Calculated properties

Q: What does RPBE at r²SCAN's lattice give for an Al interstitial (Al<sub>i</sub>) in aluminum nitride (AlN) (Cs-symmetric defect, net charge 0)?
A: The smallest bond length r(Al–N) at the defect centre (72-site cell, one-point Brillouin-zone sampling) is 1.853 angstrom.